DFT results

CSi11 (Pmm2) / r2SCAN meta-GGA / ΔEf 0.10 eV/atom
CuP3Si2 (Imm2) / r2SCAN meta-GGA / ΔEf -0.27 eV/atom
Al2As2In3Sb3 (R3m) / HSE06 hybrid DFT / ΔEf -0.27 eV/atom
Al3In5Sb8 (Cm) / r2SCAN+SOC (remark: doubtful: it includes the strain energy of another functional's geometry) / ΔEf -0.25 eV/atom
MoNW (Imma) / r2SCAN meta-GGA / ΔEf -0.24 eV/atom
TaTiGe2Si2 (C2) / AM05 (remark: doubtful: it includes the strain energy of another functional's geometry) / ΔEf -0.51 eV/atom
Ca2Au3Ga (Cm) / HSE06 hybrid DFT / ΔEf -0.69 eV/atom
La2CuAg (R3m) / DFT (PBEsol) / ΔEf 0.04 eV/atom